## the aqueous oxidation of the Si-H bond of Si(SiH3)(PH2)(OH)-H (a cluster model of silicon with phosphorus) by peracetic acid, 3 further explicit waters, etchant at 1 mol/L, multistep oxidation
ωB97M-V/SMD//B3LYP-D4 results
remark: this method missed its lab check
ΔE_elec of the reactant complex vs. separated reactants: -37.7 kJ mol⁻¹
electronic energy of the first transition state (Si–O bond formation with 2 hydrogen transfers) with respect to the isolated reactants: 21.1 kJ mol⁻¹
E_elec rel. to isolated reactants (INT, adduct): 10.2 kJ mol⁻¹
electronic energy of the second transition state relative to the separated reactants (H-O forms, Si-H breaks, O-O breaks and H transfer): 60.1 kJ/mol
E_elec(PC) rel. to isolated reactants: -489.5 kJ mol⁻¹